First-principles data

compound  symmetry  case  method  remark  result
BN  Fmm2  -1% uniaxial strain along [001]  GFN1-xTB (tight binding)  -  energy relative to the unstrained cell 2.253 meV/atom; uniaxial stress, positive in tension -7.808 GPa
Zr2GeSiO8  P-4m2, #115  +3% biaxial strain in the (100) plane  PET-OMat-S (machine-learned potential)  -  energy relative to the unstrained cell 14.78 meV/atom; mean in-plane stress, positive in tension 3.308 GPa
AgCuAl3  P2/m, #10  +1% uniaxial strain along [100]  PET-OMat-S (machine-learned potential)  -  energy relative to the unstrained cell 0.389 meV/atom; uniaxial stress, positive in tension 0.768 GPa
K2NaAlF6  Fm-3m  +1% biaxial strain in the (111) plane  PET-MAD-S 1.6 (machine-learned potential)  -  energy relative to the unstrained cell 0.750 meV/atom; mean in-plane stress, positive in tension 0.920 GPa
ordered Si0.5Ge0.5  Pmma, #51  -1.2% biaxial strain in the (100) plane  DFT-PBEsol  -  energy relative to the unstrained cell 3.661 meV/atom; mean in-plane stress, positive in tension -2.269 GPa
CdSnS3  R32, #155  +4.5% shear strain between [0001] and [11-20]  DFT-PBEsol  -  energy relative to the unstrained cell 2.527 meV/atom; shear stress 0.812 GPa
ordered W0.5Mo0.5O3  P4mm, #99  +1% biaxial strain in the (001) plane  MACE-MPA-0 (machine-learned potential)  -  energy relative to the unstrained cell 3.451 meV/atom; mean in-plane stress, positive in tension 3.798 GPa
LiTl2InF6  Fm-3m  +2% uniaxial strain along [001]  vdW-DF2  -  energy relative to the unstrained cell 0.474 meV/atom; uniaxial stress, positive in tension 0.444 GPa
GeSi6C  Pm, #6  +2.4% uniaxial strain along [010]  MACE-MPA-0 (machine-learned potential)  -  energy relative to the unstrained cell 2.780 meV/atom; uniaxial stress, positive in tension 2.145 GPa
Hf2TiSnS8  -  sheet, +1.6% biaxial strain in its plane  SevenNet-0 (machine-learned potential)  -  energy relative to the unstrained cell 4.342 meV/atom; mean in-plane stress, positive in tension 1.123 N/m
CaMg2Bi2  P-3m1  +0.5% biaxial strain in the (0001) plane  PET-OMAD-S (machine-learned potential)  -  energy relative to the unstrained cell 0.354 meV/atom; mean in-plane stress, positive in tension 0.382 GPa
ordered Mg0.25Zn0.75O  P3m1, #156  +4.5% uniaxial strain along [0001], other dimensions held  DFT (LDA)  -  energy relative to the unstrained cell 15.40 meV/atom; uniaxial stress, positive in tension 9.423 GPa
PdAu2In3  Cmmm, #65  -3% biaxial strain in the (100) plane  DFT-r2SCAN  doubtful  energy relative to the unstrained cell 14.41 meV/atom
Mo4Ag  Fmmm, #69  +3% uniaxial strain along [010]  EAM (force field)  -  energy relative to the unstrained cell 11.45 meV/atom; uniaxial stress, positive in tension 7.599 GPa
hausmannite (Mn3O4)  -  +2% biaxial strain in the (100) plane, other dimensions held  SevenNet-0 (machine-learned potential)  not the ground state  energy relative to the unstrained cell 6.630 meV/atom; mean in-plane stress, positive in tension 4.293 GPa
SnGe2Te3  P-3m1, #164  +2% biaxial strain in the (0001) plane  PET-OMat-S (machine-learned potential)  -  energy relative to the unstrained cell 3.541 meV/atom; mean in-plane stress, positive in tension 0.986 GPa
La2VMoN4  P-6m2, #187  +3% biaxial strain in the (0001) plane, other dimensions held  PET-MAD-S 1.6 (machine-learned potential)  -  energy relative to the unstrained cell 26.34 meV/atom; mean in-plane stress, positive in tension 10.54 GPa
scheelite-type SrMoO4  I41/a  +1.5% shear strain between [001] and [110]  DFT-PBE  -  energy relative to the unstrained cell 0.328 meV/atom; shear stress 0.456 GPa
BaSrRu2O6  Amm2  +0.5% uniaxial strain along [001]  MACE-MPA-0 (machine-learned potential)  -  energy relative to the unstrained cell 0.144 meV/atom; uniaxial stress, positive in tension 0.693 GPa
Si2N2O  Cmc2_1, #36  +2% biaxial strain in the (100) plane, other dimensions held  MACE-MPA-0 (machine-learned potential)  -  energy relative to the unstrained cell 9.466 meV/atom; mean in-plane stress, positive in tension 6.223 GPa
GeSi2O6  C222, #21  -0.8% biaxial strain in the (010) plane  DFT-PBEsol  -  energy relative to the unstrained cell 1.082 meV/atom; mean in-plane stress, positive in tension -1.343 GPa
Co3O4  Fd-3m, #227  +1.6% biaxial strain in the (111) plane  PET-OMat-S (machine-learned potential)  -  energy relative to the unstrained cell 5.351 meV/atom; mean in-plane stress, positive in tension 5.497 GPa
wurtzite InSb  P63mc  +0.75% shear strain between [0001] and [11-20]  DFT-PBEsol  -  energy relative to the unstrained cell 0.098 meV/atom; shear stress 0.122 GPa
ordered Hf0.5Zr0.5O2  Pmmn, #59  +0.8% biaxial strain in the (001) plane  PET-OMat-S (machine-learned potential)  -  energy relative to the unstrained cell 2.490 meV/atom; mean in-plane stress, positive in tension 4.317 GPa